Formula; Space group; Theory; Average volume per atom [Å³/atom]
Ti5Ni4Pd2Al; Imm2; PBEsol; 14